DFT results

[HSE06 ΔSCF on r²SCAN geometries] hexagonal lanthanum oxide, Si–Zr defect pair (Si_La–Zr_La), charge +2, atom: Zr with 6 O at 2.10 to 2.20 Å, part of the defect (remark: such values missed their lab check, which had only other elements): Zr 3d BE shift referenced to the zirconium-on-lanthanum defect with charge +1 = 0.15 eV